Simulation summary

When K$_{2}$ZnP$_{4}$O$_{12}$ [Cc, No. 9] is calculated with r2SCAN, the elastic constant (C11) is 113 GPa, the elastic constant (C12) is 26.5 GPa, the elastic constant (C13) is 32.1 GPa, the elastic constant (C22) is 65.3 GPa, the elastic constant (C23) is 18.1 GPa and the elastic constant (C33) is 62.0 GPa.
When Mn$_{2}$Pd$_{9}$Te [P4/mmm, No. 123] is calculated with r2SCAN, the elastic constant (C11) is 202 GPa, the elastic constant (C12) is 138 GPa, the elastic constant (C13) is 134 GPa, the elastic constant (C33) is 188 GPa, the elastic constant (C44) is 56.7 GPa and the elastic constant (C66) is 68.4 GPa.
We ran r2SCAN on Sr$_{4}$PdIn [C2/c, No. 15] and found that its resistivity times mean free path along worst axis is 45.4 ×10⁻¹⁶ Ω m² and its spin polarisation of current is 0.0 %.
We ran r2SCAN+rVV10 shifted to the HSE06 gap on InPS$_{4}$ [P2$_{1}$/c, No. 14] and found that its onset of direct absorption at 1 per μm is 3.47 eV, its computed onset above band gap is 0.58 eV, its onset of direct absorption at 10 per μm is 4.04 eV, its direct absorption at 589 nm is 0.00 per μm and its efficiency of an ideal solar cell 0.5 μm thick by direct absorption is 1.4 %.
When Zr$_{2}$MnRu [P4/mmm, No. 123] is calculated with r2SCAN, the electrons per atom (filled shells, Zr 4d) is 3.1, the band centre from the Fermi level (filled shells, Zr 4d) is -2.40 eV, the electrons per atom (filled shells, Mn 3d) is 5.7, the band centre from the Fermi level (filled shells, Mn 3d) is -2.52 eV, the electrons per atom (filled shells, Ru 4d) is 7.4 and the band centre from the Fermi level (filled shells, Ru 4d) is -2.68 eV.
When NaTlHg$_{2}$Cl$_{8}$ [P-1, No. 2] is calculated with r2SCAN+rVV10, the volume is 26.7 Å³/atom.
We ran r2SCAN+rVV10 on C24H32Br6N4Pb [P-1] and found that its mean Bader charge (N) is -1.13 e, its mean Bader charge (H) is 0.20 e, its mean Bader charge (Pb) is 1.17 e, its mean Bader charge (C) is 0.05 e and its mean Bader charge (Br) is -0.70 e.
We ran r2SCAN on Fr$_{2}$TeO$_{2}$F$_{4}$ [C2/m, No. 12] and found that its shear modulus is 9.9 GPa, its Young's modulus is 25.9 GPa, its Poisson ratio is 0.31, its density is 6.12 g/cm³, its hydrostatic bulk modulus is 21.2 GPa and its universal anisotropy index is 1.1.
We ran r2SCAN+rVV10 on Cs2PbSe2S [C2/m] and found that its computed least direct gap is 1.55 eV and its computed band gap with spin-orbit coupling is 1.53 eV.
We ran r2SCAN on HoNiGa$_{4}$ [Cmcm, No. 63] and found that its interband ε2 (3 eV) is 19 and its interband ε2 (5 eV) is 8.0.
We ran r2SCAN on BaZnBe$_{2}$(BO$_{3}$)$_{2}$F$_{2}$ [P-3, No. 147] and found that its shear modulus is 65.8 GPa, its Young's modulus is 164 GPa, its Poisson ratio is 0.25, its density is 4.44 g/cm³, its hydrostatic bulk modulus is 90.0 GPa and its universal anisotropy index is 2.1.
When ZrIn$_{2}$Al [P4/mmm, No. 123] is calculated with r2SCAN, the permittivity at 633 nm (ε1) is 1.2 and the permittivity at 633 nm (ε2) is 20.
When K$_{2}$SnP$_{2}$O$_{7}$ [P2$_{1}$/c, No. 14] is calculated with r2SCAN, the mean electron effective mass is 2.00 m_e.
When C$_{22}$H$_{29}$BO$_{4}$ [P1, No. 1] is calculated with r2SCAN+rVV10, the electron mass (along a) is 2.5 m_e and the electron mass (at 2° from [01−1]) is 4.0 m_e.
We ran r2SCAN on NbRuZn$_{4}$ [F-43m, No. 216] and found that its permittivity at 633 nm (ε1) is 9.0 and its permittivity at 633 nm (ε2) is 35.
We ran r2SCAN on Sr$_{2}$Mn$_{2}$O$_{4}$Se [Pnma, No. 62] and found that its bulk over shear modulus is 2.30, its longitudinal sound speed is 5.07 km/s, its transverse sound speed is 2.66 km/s, its mean sound speed is 2.97 km/s, its Debye temperature is 344 K and its minimum lattice thermal conductivity is 0.87 W/(m K).
When Y$_{6}$Ru$_{2}$Cu [Immm, No. 71] is calculated with r2SCAN, the interband ε2 (3 eV) is 13 and the interband ε2 (5 eV) is 5.5.
We ran r2SCAN on Sc$_{2}$Co$_{2}$Si$_{2}$C [C2/m, No. 12] and found that its field gradient Vzz (Sc) is -0.83 ×10²¹ V/m², its field gradient's asymmetry (Sc) is 0.75, its quadrupole coupling size (Sc) is 4.40 MHz, its highest NQR line (Sc) is 0.885 MHz, its field gradient Vzz (Co) is 2.57 ×10²¹ V/m² and its field gradient's asymmetry (Co) is 0.15.
When C$_{9}$H$_{4}$FeN$_{2}$O$_{4}$ [P2$_{1}$/c, No. 14] is calculated with r2SCAN+rVV10, the volume is 9.7 Å³/atom.
When Ca$_{5}$Al$_{3}$ [I4/mcm, No. 140] is calculated with r2SCAN, the nearest neighbours (Al–Al) is 2.55 Å and the nearest neighbours (Ca–Al) is 3.23 Å.
We ran r2SCAN on Ba$_{3}$Ca$_{2}$Mg$_{7}$ [R-3m, No. 166] and found that its unscreened plasma energy of free electrons is 2.65 eV, its least unscreened plasma energy over polarisations is 2.50 eV, its lowest plasmon is 8.79 eV, its plasmonic quality −ε1/ε2 at 633 nm is 0.76, its sunlight absorbed by an opaque piece is 32 % and its daylight through a 10 nm film is 41 %.
When ordered W$_{0.5}$Mo$_{0.5}$F$_{3}$ [R-3, No. 148] is calculated with r2SCAN+U, the Curie temperature is 43 K, the mean field temperature is 60 K, the Curie Weiss temperature is -57 K and the magnon bandwidth is 11 meV.
When Ca3C3Se [Cmmm] is calculated with r2SCAN, the electron density of states mass is 0.59 m_e, the effective density of conduction states at 300 K is 1.1e+19 per cm³, the distance to the next conduction band is 1.29 eV, the hole mass is 1.0 m_e, the hole density of states mass is 1.2 m_e and the effective density of valence states at 300 K is 3.3e+19 per cm³.
When YCu$_{2}$O$_{4}$ [I4$_{1}$/a, No. 88] is calculated with HSE06, the sizes of the largest moments within atomic spheres (Cu) is 0.70 μB.
When CsGaGeO$_{4}$ [P6$_{3}$, No. 173] is calculated with r2SCAN, the formation energy is -2.00 eV/atom.
When CaVF4 [C2/c] is calculated with r2SCAN+U, the site moments (V) is 2.22 μB.
We ran HSE06 on monoclinic Cs₂US₂F₂ [#12] and found that its computed band gap is 3.10 eV.
When Sr$_{2}$Rh$_{4}$GaAs$_{3}$ [P-4m2, No. 115] is calculated with r2SCAN, the reflectance (450 nm) is 46 %, the reflectance (550 nm) is 53 %, the reflectance (633 nm) is 54 % and the reflectance (650 nm) is 55 %.
We ran r2SCAN on cubic rhenium trioxide and found that its colour CIELAB (L*) is 77, its colour CIELAB (a*) is 32, its colour CIELAB (b*) is 71 and its colour CIELAB (C*) is 77.
We ran r2SCAN on Ag$_{2}$Nb$_{3}$TeS$_{6}$ [Amm2, No. 38] and found that its permittivity at 633 nm (ε1) is 13 and its permittivity at 633 nm (ε2) is 9.8.
When Rb3AgPd2F9 [P-3m1] is calculated with r2SCAN, the states at the Fermi level is 0.21 per eV per atom.
We ran r2SCAN+rVV10 on Rb$_{2}$ZnSbH [P2$_{1}$/m, No. 11] and found that its electron mass (along b) is 0.56 m_e, its electron mass (at 9° from [10−1]) is 0.68 m_e and its electron mass (at 10° from [101]) is 0.74 m_e.